Compound, Symmetry, System, Functional, Remark, Result
SrMnRhGe₂, -, "slab model of the (100) surface, about 8 Å thick, with Cu for the outermost Mn", r2SCAN meta-GGA, -, electronic DOS in a window of about ±0.2 eV centered on the Fermi energy 0.414 states/eV per atom; spin polarisation near the Fermi level 10.57 %; highest spin moment of any atom 3.652 μB
Y3Sc2, R-3m, "(11-20) surface, 5.1 Å film", DFT (PBEsol), -, electronic DOS in a window of about ±0.2 eV centered on the Fermi energy 2.518 states/eV per atom
double hexagonal close-packed FeH, -, "(112̄0) face, 5.2 Å film", r2SCAN meta-GGA, -, electronic DOS in a window of about ±0.2 eV centered on the Fermi energy 0.368 states/eV per atom; spin polarisation near the Fermi level -56.16 %; highest spin moment of any atom 2.702 μB
Ca₃Au₄Ge₂, C2/m, "(110) face, 8.2 Å film", HSE06 hybrid DFT, -, electronic DOS in a window of about ±0.2 eV centered on the Fermi energy 0.272 states/eV per atom
Hf6CN2, P-31m, -, r2SCAN meta-GGA, -, electronic DOS in a window of about ±0.2 eV centered on the Fermi energy 0.772 states/eV per atom
In2BPAs2, Imm2, -, DFT (PBEsol), -, electronic DOS in a window of about ±0.2 eV centered on the Fermi energy 0.090 states/eV per atom; Hill-averaged shear modulus GH 31.68 GPa; E_Hill 83.31 GPa; Hill-averaged Poisson ratio 0.315; empirically predicted hardness HV 4.784 GPa; vL (polycrystal) 4.670 km/s
CaRu2As2, I4/mmm, "(100) surface, 6.2 Å film", MGGAC, -, electronic DOS in a window of about ±0.2 eV centered on the Fermi energy 0.548 states/eV per atom
ordered Hf₀.₆Ti₀.₄N, I4/mmm, "(001) face, 11.0 Å film", r2SCAN meta-GGA, -, electronic DOS in a window of about ±0.2 eV centered on the Fermi energy 0.432 states/eV per atom
Ni₂AuCuSn₄, P3̄m1, "(101̄0) face, 10.5 Å film", AM05, -, electronic DOS in a window of about ±0.2 eV centered on the Fermi energy 0.559 states/eV per atom
Nb₂Mo₃Si₁₀, Fmmm, "(001) face, 11.4 Å film", optB88-vdW, -, electronic DOS in a window of about ±0.2 eV centered on the Fermi energy 0.398 states/eV per atom
Hf₃PtAl₃Ge₂, P6̄2m, "(101̄0) face, 5.9 Å film", r2SCAN meta-GGA, -, electronic DOS in a window of about ±0.2 eV centered on the Fermi energy 0.559 states/eV per atom
HfFePtAl, F4̄3m, "(110) face, 6.6 Å film", HSE06 hybrid DFT, doubtful, electronic DOS in a window of about ±0.2 eV centered on the Fermi energy 0.297 states/eV per atom
VWAsP, Pmn2₁, "(010) face, 5.7 Å film", r2SCAN meta-GGA, -, electronic DOS in a window of about ±0.2 eV centered on the Fermi energy 0.731 states/eV per atom
Sc₆Ga₂N, Fm3̄m, "(111) face, 10.0 Å film", SOGGA, -, electronic DOS in a window of about ±0.2 eV centered on the Fermi energy 1.137 states/eV per atom
PtSnNb₂S₈, Pm, "nanosheet, 1 layer", rVV10, -, electronic DOS in a window of about ±0.2 eV centered on the Fermi energy 0.360 states/eV per atom
In₂AlF₆, C2/m, -, r2SCAN meta-GGA, -, electronic DOS in a window of about ±0.2 eV centered on the Fermi energy 0.052 states/eV per atom
In₈Sn, I4/mmm, -, r2SCAN meta-GGA, -, electronic DOS in a window of about ±0.2 eV centered on the Fermi energy 0.424 states/eV per atom
AuCu, Pm3̄m, -, rev-vdW-DF2, -, electronic DOS in a window of about ±0.2 eV centered on the Fermi energy 0.305 states/eV per atom; mean Fermi velocity ⟨vF⟩ 10.90 10⁵ m/s
Ba₅Ca, Amm2, -, DFT (PBEsol), -, electronic DOS in a window of about ±0.2 eV centered on the Fermi energy 1.421 states/eV per atom
CrMn2Si, Fm-3m, "(110) surface, 9.8 Å film", r2SCAN meta-GGA, doubtful, electronic DOS in a window of about ±0.2 eV centered on the Fermi energy 0.688 states/eV per atom; spin polarisation near the Fermi level -33.03 %; highest spin moment of any atom 2.962 μB
BaCu₂Ga₅, Immm, "(010) face, 17.7 Å film", r2SCAN+SOC, -, electronic DOS in a window of about ±0.2 eV centered on the Fermi energy 0.310 states/eV per atom
IrGe, Pnma, "(100) surface, 13.9 Å film", HISS+SOC, -, electronic DOS in a window of about ±0.2 eV centered on the Fermi energy 0.361 states/eV per atom
Ba₂MgSn₆, P3̄m1, -, r2SCAN+D3(BJ)-ATM, doubtful, electronic DOS in a window of about ±0.2 eV centered on the Fermi energy 0.415 states/eV per atom
Zr₃AlN, -, "slab model of the (110) surface, about 10 Å thick, with In for the outermost Al", DFT-LDA, -, electronic DOS in a window of about ±0.2 eV centered on the Fermi energy 0.849 states/eV per atom
Au7Ag5, C2/m, "(010) surface, 13.0 Å film", r2SCAN+D3(BJ)+SOC, -, electronic DOS in a window of about ±0.2 eV centered on the Fermi energy 0.267 states/eV per atom
Zr₂Ta₃Ge₄, P2₁/c, "(010) face, 13.9 Å film", HSE12, -, electronic DOS in a window of about ±0.2 eV centered on the Fermi energy 0.268 states/eV per atom
V₇W₂Mo₂, C2/m, "(100) face, 10.8 Å film", HSE03, -, electronic DOS in a window of about ±0.2 eV centered on the Fermi energy 0.838 states/eV per atom
Co₅Ga₄Ge, P4/mmm, -, DFT (PBEsol), -, electronic DOS in a window of about ±0.2 eV centered on the Fermi energy 0.551 states/eV per atom; spin polarisation near the Fermi level 30.23 %; Hill-averaged shear modulus GH 62.97 GPa; E_Hill 170.5 GPa; elastic stiffness c11 244.8 GPa; elastic stiffness c12 167.9 GPa
TaTcIrAl, F-43m, "(110) surface, 10.9 Å film", r2SCAN meta-GGA, -, electronic DOS in a window of about ±0.2 eV centered on the Fermi energy 0.434 states/eV per atom
Cu₃Sn, -, "slab model of the (111) surface, about 9 Å thick", DFT (PBEsol), -, electronic DOS in a window of about ±0.2 eV centered on the Fermi energy 0.437 states/eV per atom
Ti₆SnSb₂, P6̄2m, "(101̄0) face, 12.4 Å film", HSE06 hybrid DFT, -, electronic DOS in a window of about ±0.2 eV centered on the Fermi energy 0.572 states/eV per atom
CaAuAl, P4/nmm, "(100) face, 19.3 Å film", HSE06 hybrid DFT, -, electronic DOS in a window of about ±0.2 eV centered on the Fermi energy 0.390 states/eV per atom